r²SCAN predicts that Sr2P [I41/amd] has a formation energy per atom of -0.98 eV/atom.
SevenNet-l3i5 (machine-learned potential) predicts that Pd5Hf [Cmmm] has a formation energy per atom of -0.63 eV/atom.